First-principles data

Task: estimate the hybrid DFT (HSE06) result for MnCs2F5 [P4/mmm].
Answer: calculated band gap 4.2 eV

Q: What does r2SCAN0 give for SrZnAsI [R-3m]?
A: The calculated band gap is 2.1 eV.

Q: What does hybrid DFT (HSE06) give for Li2MgHgSb2 [P-4m2]?
A: The calculated band gap is 0.7 eV.

Task: estimate the DFT (PBEsol) result for Zr2TiAg [P42/mmc].
Answer: calculated band gap 0.0 eV

Q: What does hybrid DFT (HSE06) give for Na6OTe2 [Fm-3m]?
A: The calculated band gap is 1.5 eV.

Q: What does TM give for InNb5 [P4/mmm] (biaxially strained by +1.2% in the (001) plane)?
A: The calculated band gap is 0.0 eV.

Task: estimate the hybrid DFT (HSE06) result for AlGaZr [Pmma].
Answer: calculated band gap 0.0 eV

Q: What does mBJ give for MgBaK2P2 [P-4m2]?
A: The calculated band gap is 1.5 eV.

Task: estimate the mBEEF result for Ti4O [Pm-3m].
Answer: calculated band gap 0.0 eV

Q: What does DFT (r2SCAN) give for GaCu2LaGe [I4mm]?
A: The calculated band gap is 0.0 eV.

Q: What does DD-PBE0 give for SnHfO4 [I41/amd]?
A: The calculated band gap is 4.8 eV.

Task: estimate the MN15 result for Ca3Cu2Zn2P4 [P-3m1].
Answer: calculated band gap 2.1 eV

Task: estimate the hybrid DFT (HSE06) result for CsPbBiBr6 [P312].
Answer: calculated band gap 3.9 eV

Task: estimate the DFT (r2SCAN) result for AlB2-type ZrB2 [P6/mmm] (+6.75% shear deformation between [11-20] and [1-100]).
Answer: calculated band gap 0.0 eV

Task: estimate the HSE12s result for PNO [Cc] (biaxially strained by +1.5% in the (001) plane).
Answer: calculated band gap 6.9 eV

Q: What does DD-PBE0 give for ordered Mg0.25Hg0.75S [I-42m]?
A: The calculated band gap is 1.3 eV.